{"compound": "gaseous FeI2(CO)3", "system": "name: tricarbonyldiiodoiron", "method": "G0W0@ωB97X-D3(BJ)//ωB97X-D3(BJ)", "remark": "not checked against measurements; a ground state's spin is unsure", "ionization energy of occupied level 13, counted from the highest, degenerate levels grouped [eV]": 10.9, "ionization energy of occupied level 14, counted from the highest, degenerate levels grouped [eV]": 10.9, "ionization energy of occupied level 15, counted from the highest, degenerate levels grouped [eV]": 11.4, "ionization energy of occupied level 16, counted from the highest, degenerate levels grouped [eV]": 11.8, "ionization energy of occupied level 17, counted from the highest, degenerate levels grouped [eV]": 11.9, "ionization energy of occupied level 18, counted from the highest, degenerate levels grouped [eV]": 15.8}
{"compound": "gaseous Pd(hfac)", "system": "name: (hexafluoroacetylacetonato)palladium", "method": "G0W0@ωB97X-D3(BJ)//ωB97X-D3(BJ)", "remark": "not checked against measurements", "ionization energy of occupied level 13, counted from the highest, degenerate levels grouped [eV]": 14.1, "ionization energy of occupied level 14, counted from the highest, degenerate levels grouped [eV]": 14.7, "ionization energy of occupied level 15, counted from the highest, degenerate levels grouped [eV]": 14.9, "ionization energy of occupied level 16, counted from the highest, degenerate levels grouped [eV]": 15.1, "ionization energy of occupied level 17, counted from the highest, degenerate levels grouped [eV]": 15.4, "ionization energy of occupied level 18, counted from the highest, degenerate levels grouped [eV]": 15.9}
{"compound": "gaseous InH(OiPr)", "system": "name: hydrido(isopropoxo)indium", "method": "G0W0@ωB97X-D3(BJ)//ωB97X-D3(BJ)", "remark": "not checked against measurements", "ionization energy of occupied level 13, counted from the highest, degenerate levels grouped [eV]": 18.9, "ionization energy of occupied level 14, counted from the highest, degenerate levels grouped [eV]": 22.4, "ionization energy of occupied level 15, counted from the highest, degenerate levels grouped [eV]": 23.8, "ionization energy of occupied level 16, counted from the highest, degenerate levels grouped [eV]": 24.6, "ionization energy of occupied level 17, counted from the highest, degenerate levels grouped [eV]": 24.7, "ionization energy of occupied level 18, counted from the highest, degenerate levels grouped [eV]": 24.7}
{"compound": "gaseous LaCl3(OMe2)", "system": "name: trichloro(dimethyl ether)lanthanum", "method": "G0W0@ωB97X-D3(BJ)//ωB97X-D3(BJ)", "remark": "not checked against measurements", "ionization energy of occupied level 13, counted from the highest, degenerate levels grouped [eV]": 25.2, "ionization energy of occupied level 14, counted from the highest, degenerate levels grouped [eV]": 26.6, "ionization energy of occupied level 15, counted from the highest, degenerate levels grouped [eV]": 26.9, "ionization energy of occupied level 16, counted from the highest, degenerate levels grouped [eV]": 34.0}
{"compound": "gaseous TiCl2(NEtMe)", "system": "name: dichloro(ethylmethylamido)titanium", "method": "G0W0@ωB97X-D3(BJ)//ωB97X-D3(BJ)", "remark": "not checked against measurements", "ionization energy of occupied level 13, counted from the highest, degenerate levels grouped [eV]": 15.4, "ionization energy of occupied level 14, counted from the highest, degenerate levels grouped [eV]": 16.3, "ionization energy of occupied level 15, counted from the highest, degenerate levels grouped [eV]": 16.7, "ionization energy of occupied level 16, counted from the highest, degenerate levels grouped [eV]": 19.8, "ionization energy of occupied level 17, counted from the highest, degenerate levels grouped [eV]": 22.3, "ionization energy of occupied level 18, counted from the highest, degenerate levels grouped [eV]": 24.0}
{"compound": "gaseous Ru(C4H6)(CO)3", "system": "name: (butadiene)tricarbonylruthenium", "method": "G0W0@ωB97X-D3(BJ)//ωB97X-D3(BJ)", "remark": "not checked against measurements", "ionization energy of occupied level 13, counted from the highest, degenerate levels grouped [eV]": 17.2, "ionization energy of occupied level 14, counted from the highest, degenerate levels grouped [eV]": 18.0, "ionization energy of occupied level 15, counted from the highest, degenerate levels grouped [eV]": 18.8, "ionization energy of occupied level 16, counted from the highest, degenerate levels grouped [eV]": 20.9, "ionization energy of occupied level 17, counted from the highest, degenerate levels grouped [eV]": 23.0, "ionization energy of occupied level 18, counted from the highest, degenerate levels grouped [eV]": 25.9}
{"compound": "gaseous TaCl4(OMe)", "system": "name: tetrachloro(methoxo)tantalum", "method": "G0W0@ωB97X-D3(BJ)//ωB97X-D3(BJ)", "remark": "not checked against measurements", "ionization energy of occupied level 13, counted from the highest, degenerate levels grouped [eV]": 24.5, "ionization energy of occupied level 14, counted from the highest, degenerate levels grouped [eV]": 25.1, "ionization energy of occupied level 15, counted from the highest, degenerate levels grouped [eV]": 31.6}
{"compound": "gaseous AsOCl2", "system": "name: dichlorooxoarsenic", "method": "G0W0@ωB97X-D3(BJ)//ωB97X-D3(BJ)", "remark": "not checked against measurements", "ionization energy of occupied level 13, counted from the highest, degenerate levels grouped [eV]": 14.5, "ionization energy of occupied level 14, counted from the highest, degenerate levels grouped [eV]": 15.1, "ionization energy of occupied level 15, counted from the highest, degenerate levels grouped [eV]": 15.2, "ionization energy of occupied level 16, counted from the highest, degenerate levels grouped [eV]": 15.5, "ionization energy of occupied level 17, counted from the highest, degenerate levels grouped [eV]": 19.2, "ionization energy of occupied level 18, counted from the highest, degenerate levels grouped [eV]": 19.8}
{"compound": "gaseous styrene", "method": "G0W0@ωB97X-D3(BJ)//ωB97X-D3(BJ)", "ionization energy of occupied level 13, counted from the highest, degenerate levels grouped [eV]": 18.5, "ionization energy of occupied level 14, counted from the highest, degenerate levels grouped [eV]": 19.7}
{"compound": "gaseous Ge(OEt)", "system": "name: ethoxogermanium", "method": "G0W0@ωB97X-D3(BJ)//ωB97X-D3(BJ)", "remark": "not checked against measurements", "ionization energy of occupied level 13, counted from the highest, degenerate levels grouped [eV]": 24.1, "ionization energy of occupied level 14, counted from the highest, degenerate levels grouped [eV]": 30.6}
{"compound": "gaseous Ti(C5Me5)(OMe)", "system": "name: methoxo(pentamethylcyclopentadienyl)titanium", "method": "G0W0@ωB97X-D3(BJ)//ωB97X-D3(BJ)", "remark": "not checked against measurements", "ionization energy of occupied level 13, counted from the highest, degenerate levels grouped [eV]": 14.6, "ionization energy of occupied level 14, counted from the highest, degenerate levels grouped [eV]": 15.1, "ionization energy of occupied level 15, counted from the highest, degenerate levels grouped [eV]": 15.3, "ionization energy of occupied level 16, counted from the highest, degenerate levels grouped [eV]": 16.8, "ionization energy of occupied level 17, counted from the highest, degenerate levels grouped [eV]": 19.9, "ionization energy of occupied level 18, counted from the highest, degenerate levels grouped [eV]": 21.2}
{"compound": "gaseous Sc(MeCp)2", "system": "name: bis(methylcyclopentadienyl)scandium", "method": "G0W0@ωB97X-D3(BJ)//ωB97X-D3(BJ)", "remark": "not checked against measurements", "ionization energy of occupied level 13, counted from the highest, degenerate levels grouped [eV]": 16.4, "ionization energy of occupied level 14, counted from the highest, degenerate levels grouped [eV]": 17.3, "ionization energy of occupied level 15, counted from the highest, degenerate levels grouped [eV]": 17.7, "ionization energy of occupied level 16, counted from the highest, degenerate levels grouped [eV]": 21.1, "ionization energy of occupied level 17, counted from the highest, degenerate levels grouped [eV]": 22.0, "ionization energy of occupied level 18, counted from the highest, degenerate levels grouped [eV]": 23.6}
{"compound": "gaseous WF3Cl2", "system": "name: dichlorotrifluorotungsten", "method": "G0W0@ωB97X-D3(BJ)//ωB97X-D3(BJ)", "remark": "not checked against measurements", "ionization energy of occupied level 13, counted from the highest, degenerate levels grouped [eV]": 16.7, "ionization energy of occupied level 14, counted from the highest, degenerate levels grouped [eV]": 16.9, "ionization energy of occupied level 15, counted from the highest, degenerate levels grouped [eV]": 17.7, "ionization energy of occupied level 16, counted from the highest, degenerate levels grouped [eV]": 18.6, "ionization energy of occupied level 17, counted from the highest, degenerate levels grouped [eV]": 25.2, "ionization energy of occupied level 18, counted from the highest, degenerate levels grouped [eV]": 26.0}
{"compound": "gaseous Rh(hfac)", "system": "name: (hexafluoroacetylacetonato)rhodium", "method": "G0W0@ωB97X-D3(BJ)//ωB97X-D3(BJ)", "remark": "not checked against measurements; a ground state's spin is unsure", "ionization energy of occupied level 13, counted from the highest, degenerate levels grouped [eV]": 14.0, "ionization energy of occupied level 14, counted from the highest, degenerate levels grouped [eV]": 14.6, "ionization energy of occupied level 15, counted from the highest, degenerate levels grouped [eV]": 14.9, "ionization energy of occupied level 16, counted from the highest, degenerate levels grouped [eV]": 15.3, "ionization energy of occupied level 17, counted from the highest, degenerate levels grouped [eV]": 15.8, "ionization energy of occupied level 18, counted from the highest, degenerate levels grouped [eV]": 15.9}
{"compound": "gaseous Nb(SiH3)F4", "system": "name: tetrafluoro(silyl)niobium", "method": "G0W0@ωB97X-D3(BJ)//ωB97X-D3(BJ)", "remark": "not checked against measurements", "ionization energy of occupied level 13, counted from the highest, degenerate levels grouped [eV]": 36.7}
{"compound": "gaseous Ga(OiPr)2", "system": "name: diisopropoxogallium", "method": "G0W0@ωB97X-D3(BJ)//ωB97X-D3(BJ)", "remark": "not checked against measurements", "ionization energy of occupied level 13, counted from the highest, degenerate levels grouped [eV]": 15.2, "ionization energy of occupied level 14, counted from the highest, degenerate levels grouped [eV]": 15.8, "ionization energy of occupied level 15, counted from the highest, degenerate levels grouped [eV]": 16.1, "ionization energy of occupied level 16, counted from the highest, degenerate levels grouped [eV]": 19.1, "ionization energy of occupied level 17, counted from the highest, degenerate levels grouped [eV]": 19.5, "ionization energy of occupied level 18, counted from the highest, degenerate levels grouped [eV]": 22.5}
{"compound": "gaseous Rh(Me-amd)2", "system": "name: bis(N,N'-dimethylacetamidinato)rhodium", "method": "G0W0@ωB97X-D3(BJ)//ωB97X-D3(BJ)", "remark": "not checked against measurements", "ionization energy of occupied level 13, counted from the highest, degenerate levels grouped [eV]": 10.1, "ionization energy of occupied level 14, counted from the highest, degenerate levels grouped [eV]": 11.0, "ionization energy of occupied level 15, counted from the highest, degenerate levels grouped [eV]": 11.3, "ionization energy of occupied level 16, counted from the highest, degenerate levels grouped [eV]": 11.7, "ionization energy of occupied level 17, counted from the highest, degenerate levels grouped [eV]": 12.1, "ionization energy of occupied level 18, counted from the highest, degenerate levels grouped [eV]": 13.3}
{"compound": "gaseous RhCp(C2H4)(CO)", "system": "name: carbonyl(cyclopentadienyl)(ethylene)rhodium", "method": "G0W0@ωB97X-D3(BJ)//ωB97X-D3(BJ)", "remark": "not checked against measurements", "ionization energy of occupied level 13, counted from the highest, degenerate levels grouped [eV]": 15.0, "ionization energy of occupied level 14, counted from the highest, degenerate levels grouped [eV]": 15.2, "ionization energy of occupied level 15, counted from the highest, degenerate levels grouped [eV]": 15.4, "ionization energy of occupied level 16, counted from the highest, degenerate levels grouped [eV]": 15.9, "ionization energy of occupied level 17, counted from the highest, degenerate levels grouped [eV]": 17.8, "ionization energy of occupied level 18, counted from the highest, degenerate levels grouped [eV]": 18.2}
{"compound": "gaseous OsF6", "system": "name: osmium hexafluoride", "method": "G0W0@ωB97X-D3(BJ)//ωB97X-D3(BJ)", "remark": "not checked against measurements", "ionization energy of occupied level 13, counted from the highest, degenerate levels grouped [eV]": 37.5, "ionization energy of occupied level 14, counted from the highest, degenerate levels grouped [eV]": 38.2}
{"compound": "gaseous Co(CO)4", "system": "name: tetracarbonylcobalt", "method": "G0W0@ωB97X-D3(BJ)//ωB97X-D3(BJ)", "remark": "not checked against measurements", "ionization energy of occupied level 13, counted from the highest, degenerate levels grouped [eV]": 19.6, "ionization energy of occupied level 14, counted from the highest, degenerate levels grouped [eV]": 35.2}